We ran r2SCAN on r2SCAN+rVV10 geometries on a surface Mo atom (bonded to 10 Mo, and to N and Hf of the adsorbate; 0.2 Å above the adsorbate-free surface's top heavy atom) beside the adsorbed product of the step Hf(NMe2)4 → Hf(NMe2)3* + NMe2* on clean (110) surface of molybdenum (coverage 0.89 per nm²) (remark: the product may have lower forms) and found that its initial-state Bader charge of Mo (no core hole) is 0.23 e and its Bader charge on Mo in the core-hole state, including the charge of the hole is -0.22 e.